First-principles data

Task: estimate the r2SCAN+rVV10//rev-vdW-DF2 result for the reaction chd* → cyclo[CH2CHCHCHCHCH]* + H* on Ru(0001) precovered with 2.9 tmm per nm² (1.02 nm² cell, chd: 1,3-cyclohexadiene, tmm: trimethylenemethane) (remark: the same calculation in rev-vdW-DF2 missed its lab check on clean surfaces' barriers; it binds differently on the clean surface).
Answer: ΔΔE_TS (covered − clean, each vs. gas phase) 2.85 eV